Simulation summary

| Formula | System | Theory | Remark | Decadic logarithm of the reaction rate constant in cm³ per molecule per second at 100 °C in the high-pressure limit | Decadic logarithm of the reaction rate constant in cm³ per molecule per second at 200 °C in the high-pressure limit | Decadic logarithm of the reaction rate constant in cm³ per molecule per second at 300 °C in the high-pressure limit | Decadic logarithm of the reaction rate constant in cm³ per molecule per second at 400 °C in the high-pressure limit |
|---|---|---|---|---|---|---|---|
| the gas-phase protolysis MoCl2I3 + HI → MoClI4 + HCl | - | transition-state theory with Eckart tunneling on PW6B95-D3(BJ)//ωB97X-D3(BJ) | the same calculation in ωB97M-V missed its lab check on rates | -17.4 | -16.8 | -16.3 | -16.0 |
| protolytic elimination of HCl from SiCl₃OCH₃ + CH₃OH to form SiCl₂(OCH₃)₂ in the gas phase | - | transition-state theory with Eckart tunneling on PBE0-D3(BJ)//ωB97X-D3(BJ) | the same calculation in ωB97M-V missed its lab check on rates | -23.5 | -21.7 | -20.6 | -19.7 |
| gas-phase ligand exchange Mo(CH2CHCH2)Cp(CO)2 + SiH3N(CH3)2 → Mo(N(CH3)2)Cp(CO)2 + SiH3CH2CHCH2 | - | transition-state theory with Eckart tunneling on PW6B95-D3(BJ)//ωB97X-D3(BJ) | not checked against measurements; a lower saddle may exist | -43.3 | -37.7 | -34.1 | -31.5 |
| the gas-phase protolysis Nb(CH3)3Cl2 + HCOOH → Nb(HCOO)(CH3)3Cl + HCl | - | transition-state theory with Eckart tunneling on PBE0-D3(BJ)//ωB97X-D3(BJ) | the same calculation in ωB97M-V missed its lab check on rates | -16.3 | -16.0 | -15.8 | -15.5 |
| gas-phase oxidative addition NbCp(CO)3 + SiH2Cl2 → Nb(SiH2Cl)CpCl(CO)3 | - | transition-state theory with Eckart tunneling on r2SCAN-D4//ωB97X-D3(BJ) | the same calculation in ωB97M-V missed its lab check on rates; part of the path wasn't followed, so the barrier may be higher; overstated, as the saddle lies below the reactants; may be far slower at low pressure | -13.0 | -13.6 | -14.0 | -14.2 |
| gas-phase ligand exchange NbH3Cp2 + AlCl3 → NbH3CpCl + AlCpCl2 | - | transition-state theory with Eckart tunneling on r2SCAN-D4//ωB97X-D3(BJ) | not checked against measurements; the pair may be trapped as a complex | -24.9 | -22.6 | -21.3 | -20.3 |
| gas-phase protolysis Ru(CH2CHCH2)2(cod) + HCOOH → Ru(CH2CHCH2)(HCOO)(cod) + CH3CHCH2 | cod: 1,5-cyclooctadiene | transition-state theory with Eckart tunneling on ωB97M-V//ωB97X-D3(BJ) | this method missed its lab check on rates; part of the path wasn't followed, so the barrier may be higher; a far lower saddle may exist | -20.2 | -19.1 | -18.3 | -17.7 |
| the gas-phase abstraction Cu(iPr-amd) + NH2 → Cu(CH3CH(CH3)NC(CH2)NCH(CH3)CH3) + NH3 | iPr-amd: N,N'-diisopropylacetamidinate | transition-state theory with Eckart tunneling on PBE0-D3(BJ)//ωB97X-D3(BJ) | not checked against measurements; overstated, as the saddle lies below the reactants; the pair may be trapped as a complex | -12.7 | -13.1 | -13.3 | -13.5 |
| gas-phase abstraction Rh(MeCp)(chd) + O → Rh(cyclo[C(CH2)CHCHCHCH])(chd) + OH | chd: 1,3-cyclohexadiene | transition-state theory with Eckart tunneling on ωB97M-V//ωB97X-D3(BJ) | not checked against measurements; in ωB97M-V at 300 °C it's limited by collisions, so only an upper bound; a far lower saddle may exist; overstated, as the saddle lies below the reactants; the pair may be trapped as a complex | -9.2 | -9.2 | -9.2 | -9.1 |
| gas-phase protolysis Ni(acac)2 + HI → Ni(acac)I + Hacac | Hacac: acetylacetone (enol), acac: acetylacetonate | transition-state theory with Eckart tunneling on ωB97M-V//ωB97X-D3(BJ) (ωB97X-V for some structures) | this method missed its lab check on rates; a ground state's spin is unsure; overstated, as the saddle lies below the reactants | -12.1 | -12.3 | -12.4 | -12.5 |
| bimolecular gas-phase exchange ZrHCl₃ + SiH₄ → ZrH₂Cl₂ + SiH₃Cl | - | transition-state theory with Eckart tunneling on ωB97M-V//ωB97X-D3(BJ) | not checked against measurements | -27.9 | -24.9 | -22.9 | -21.5 |
| the gas-phase protolysis TaH3Cp2 + HBr → TaH2Cp2Br + H2 | - | transition-state theory with Eckart tunneling on ωB97M-V//ωB97X-D3(BJ) | this method missed its lab check on rates | -19.9 | -18.3 | -17.2 | -16.4 |
| protolytic elimination of HF from ZrF₄ + HBr to form ZrBrF₃ in the gas phase | - | transition-state theory with Eckart tunneling on PW6B95-D3(BJ)//ωB97X-D3(BJ) | the same calculation in ωB97M-V missed its lab check on rates | -15.9 | -15.2 | -14.7 | -14.4 |
| bimolecular gas-phase exchange ReF₆ + SiCl₄ → ReClF₅ + SiCl₃F | - | transition-state theory with Eckart tunneling on ωB97M-V//ωB97X-D3(BJ) | not checked against measurements; strong spin-orbit coupling is left out | -32.2 | -28.6 | -26.2 | -24.5 |
| gas-phase protolysis MoH2(EtCp)2 + HCl → MoH(EtCp)2Cl + H2 | - | transition-state theory with Eckart tunneling on PW6B95-D3(BJ)//ωB97X-D3(BJ) | the same calculation in ωB97M-V missed its lab check on rates | -26.7 | -23.8 | -21.9 | -20.6 |
| the gas-phase abstraction Ni(EtCp)2 + CH3 → Ni(cyclo[C(CHCH3)CHCHCHCH])(EtCp) + CH4 | - | transition-state theory with Eckart tunneling on r2SCAN-D4//ωB97X-D3(BJ) | not checked against measurements; spin-contaminated; part of the path wasn't followed, so the barrier may be higher | -14.2 | -14.1 | -14.0 | -13.8 |
| gas-phase reaction Ru(EtCp)(dmpd) + Si(NH2)4 → Ru(dmpd)(NH2) + Si(NH2)3(cyclo[C(CH2CH3)CHCHCHCH]) | second reactant: a molecular model of an amino group; surface modeled: silicon nitride; dmpd: 2,4-dimethylpentadienyl | transition-state theory with Eckart tunneling on r2SCAN-D4//ωB97X-D3(BJ) | not checked against measurements; another of the model's groups binds in the highest saddle, which may lie too low; a lower saddle may exist | -47.0 | -39.7 | -35.7 | -32.8 |
| gas-phase silyl group transfer between MoOCl₃ and SiH₂Cl₂ producing MoO(SiHCl₂)Cl₂ and HCl | - | transition-state theory with Eckart tunneling on r2SCAN-D4//ωB97X-D3(BJ) | not checked against measurements | -29.5 | -26.5 | -24.5 | -23.0 |
| the gas-phase protolysis Ti(CH3)2Cp2 + HCOOH → Ti(HCOO)(CH3)2Cp + CpH | - | transition-state theory with Eckart tunneling on ωB97M-V//ωB97X-D3(BJ) | this method missed its lab check on rates; part of the path wasn't followed, so the barrier may be higher | -28.2 | -25.4 | -23.5 | -22.1 |
| bimolecular gas-phase exchange SiBr₄ + SiH₂Cl₂ → SiHBr₃ + SiHBrCl₂ | - | transition-state theory with Eckart tunneling on CCSD(T)//ωB97X-D3(BJ) | not checked against measurements; its basis overbinds saddles with such heavy atoms, so the barrier is probably too low | -41.1 | -35.6 | -31.9 | -29.4 |
| vapor-phase conversion of IrH(PF₃)₄ and CH₃ into Ir(PF₃)₄ and CH₄ by an abstraction mechanism | - | transition-state theory with Eckart tunneling on r2SCAN-D4//ωB97X-D3(BJ) | not checked against measurements; overstated, as the saddle lies below the reactants; strong spin-orbit coupling is left out | -12.4 | -12.6 | -12.7 | -12.8 |
| the gas-phase abstraction Cu(P(CH3)3)(acac) + H → Cu(CH3C(O)CHC(CH2)O)(P(CH3)3) + H2 | acac: acetylacetonate | transition-state theory with Eckart tunneling on PW6B95-D3(BJ)//ωB97X-D3(BJ) | not checked against measurements | -13.1 | -12.7 | -12.3 | -12.0 |
| gas-phase protolysis Sc(Me-amd)Cp2 + HCOOH → Sc(Me-amd)(HCOO)Cp + CpH | Me-amd: N,N'-dimethylacetamidinate | transition-state theory with Eckart tunneling on PBE0-D3(BJ)//ωB97X-D3(BJ) | the same calculation in ωB97M-V missed its lab check on rates | -16.8 | -16.5 | -16.2 | -16.0 |
| protolytic elimination of CH₄ from SiH(CH₃)₃ + HBr to form SiHBr(CH₃)₂ in the gas phase | - | transition-state theory with Eckart tunneling on r2SCAN-D4//ωB97X-D3(BJ) | the same calculation in ωB97M-V missed its lab check on rates | -30.6 | -26.9 | -24.4 | -22.7 |
| gas-phase ligand exchange Ga(CH3)3 + Si(CH3)3(N(CH3)2) → Ga(N(CH3)2)(CH3)2 + Si(CH3)4 | - | transition-state theory with Eckart tunneling on PBE0-D3(BJ)//ωB97X-D3(BJ) | not checked against measurements | -33.4 | -30.0 | -27.7 | -26.1 |
| gas-phase reaction of Ir(CH₂CHCH₂)(CO)₃ with N₂H₄ giving the oxidative-addition product Ir(CH₂CHCH₂)(NH₂)₂(CO)₃ | - | transition-state theory with Eckart tunneling on PBE0-D3(BJ)//ωB97X-D3(BJ) | the same calculation in ωB97M-V missed its lab check on rates; may be far slower at low pressure | -48.0 | -40.6 | -35.7 | -32.2 |
| the gas-phase protolysis Ti(N(CH3)2)3Cp + N2H4 → Ti(N(CH3)2)3(NH2NH) + CpH | - | transition-state theory with Eckart tunneling on ωB97M-V//ωB97X-D3(BJ) | this method missed its lab check on rates; part of the path wasn't followed, so the barrier may be higher | -26.5 | -24.1 | -22.5 | -21.3 |
| ligand-exchange channel of the gas-phase W(CH₃)₆ + SiH₃N(CH₃)₂ reaction leading to W(N(CH₃)₂)(CH₃)₅ + SiH₃CH₃ | - | transition-state theory with Eckart tunneling on PW6B95-D3(BJ)//ωB97X-D3(BJ) | not checked against measurements | -37.4 | -33.4 | -30.8 | -29.0 |
| the gas-phase insertion Si(CH3)4 + SiF2 → CH3Si(CH3)2SiF2CH3 | - | transition-state theory with Eckart tunneling on r2SCAN-D4//ωB97X-D3(BJ) | the same calculation in ωB97M-V missed its lab check on rates; may be far slower at low pressure | -30.0 | -26.8 | -24.6 | -23.1 |
| gas-phase abstraction Ir(cod)Cp + OH → Ir(cyclo[CH2CH2CHCHCH2CHCHCH])Cp + H2O | cod: 1,5-cyclooctadiene | transition-state theory with Eckart tunneling on PBE0-D3(BJ)//ωB97X-D3(BJ) | not checked against measurements; overstated, as the saddle lies below the reactants | -9.6 | -10.2 | -10.7 | -11.0 |
| gas-phase abstraction by OH from Cu(dmap)2, giving Cu(CH₃N(CH₃)CH₂C(CH₃)O)(dmap) and H₂O | dmap: 1-dimethylamino-2-propoxide | transition-state theory with Eckart tunneling on PBE0-D3(BJ)//ωB97X-D3(BJ) | not checked against measurements; spin-contaminated; overstated, as the saddle lies below the reactants | -9.3 | -9.3 | -9.6 | -10.0 |
| bimolecular gas-phase exchange GaF₃ + GeH₄ → GaHF₂ + GeH₃F | - | transition-state theory with Eckart tunneling on ωB97M-V//ωB97X-D3(BJ) | not checked against measurements | -16.4 | -15.6 | -15.0 | -14.6 |